Calculated properties

With rev-vdW-DF2, we obtain for As substituting for Te (3-fold site) in SnSb2S2Te2 (R3m) (1 in 8) a cell parameter a of 4.122 Å, a lattice constant c of 39.15 Å, an average distance from the dopant site to its 3 nearest neighbors of 2.760 Å and a relative change in volume per atom of -2.128 %.
Calculations on Sr₃In₆PbAs₅ (P31m) (dopants close together) with r2SCAN yield a cell parameter a of 7.430 Å, a lattice constant c of 18.60 Å and a minimum Pb–Pb separation of 4.290 Å.
Calculations on La₃YO₆ (P3m1) with PBEsol yield a cell parameter a of 3.845 Å, a lattice constant c of 11.95 Å, a ρ_calc of 6.530 g/cc, a mean nearest-neighbour (NN) spacing of 2.358 Å and a shortest interatomic distance of 2.205 Å.
Calculations on GeTe (Cm) (under -1.6% of biaxial strain in the (10-10) plane) with PBEsol yield a cell parameter a of 7.220 Å, a b-axis length of 4.090 Å and a lattice constant c of 4.272 Å.
Calculations on a Ge substitutional on B (next to 6 B) in boron subarsenide (B₆As) (on 1 of 24 sublattice sites) with PBE yield a cell parameter a of 6.215 Å, a lattice constant c of 12.25 Å, an average distance from the dopant site to its 6 nearest neighbors of 2.121 Å and a relative change in volume per atom of 4.972 %.
With PBE, we obtain for Ta substituting for Zr (site 3 of 4) in HfZrN2 (P3m1) (8.33% Ta) a cell parameter a of 3.162 Å, a lattice constant c of 21.87 Å, an average distance from the dopant site to its 6 nearest neighbors of 2.239 Å and a relative change in volume per atom of -0.580 %.
With r2SCAN, we obtain for a N substitutional on O (next to 4 Mg and 2 Zn) in Mg₅ZnO₆ (C2/m) (on 1 of 12 sublattice sites) a cell parameter a of 15.57 Å, a b-axis length of 2.967 Å, a lattice constant c of 5.177 Å, an average distance from the dopant site to its 6 nearest neighbors of 2.117 Å and a relative change in volume per atom of 0.766 %.
Calculations on SnPtS₄ (P2/m) with PBE+D3(BJ) yield a cell parameter a of 5.301 Å, a b-axis length of 3.628 Å, a lattice constant c of 6.251 Å, a ρ_calc of 6.106 g/cc, a mean nearest-neighbour (NN) spacing of 2.428 Å and a β (conventional cell) of 90.77 degrees.
Calculations on a freestanding sheet of In₅AlTe₆ with r2SCAN yield a cell parameter a of 4.291 Å, a b-axis length of 11.36 Å, a mean nearest-neighbour (NN) spacing of 2.766 Å, a distance between the outermost atomic planes of 5.619 Å and an average nearest-neighbor distance around Al (CN = 4) of 2.686 Å.
Calculations on ZnCdGeSiO₆ (R3) with r2SCAN yield a cell parameter a of 4.953 Å and a lattice constant c of 14.43 Å.
Calculations on a S substitutional on N (next to 2 Hf and 4 Ti) in HfTiN₂ (Pmmm) (+0.5% equibiaxial strain in (100) ∥ cubic {110}, replacing 1 in every 16) with PBEsol yield a cell parameter a of 3.128 Å, a b-axis length of 3.111 Å, a lattice constant c of 4.389 Å, an average distance from the dopant site to its 6 nearest neighbors of 2.405 Å and a relative change in volume per atom of 1.505 %.
Calculations on CsK (P4/mmm) with PBEsol (remark: doubtful: the k-mesh, or the interpolation on it, may be too coarse) yield a cell parameter a of 5.687 Å and a lattice constant c of 5.338 Å.